First-principles data

an O vacancy with added 2 F near the interface of monoclinic HfO2(001) on amorphous SiO2, 0.8 Å into the monoclinic HfO2 from interface 2 by r2SCAN meta-GGA (remark: one site in one model; not checked against measurements) => binding energy (positive if bound) relative to 2 separate atoms of interstitial F 3.4 Å into the monoclinic HfO2 (Fermi level at the CBM of monoclinic HfO2) 3.13 eV